Calculated properties

1. dissociation step *Ru(CO)$_5$ → *Ru(CO)$_4$ + *CO on the (0001) facet of Ru: harmonic transition-state theory on optB88-vdW//rev-vdW-DF2 (remark: the same calculation in rev-vdW-DF2 missed its lab check on barriers; it probably has a faster way to split) log10 of the reactive sticking coefficient at 300 °C 0.0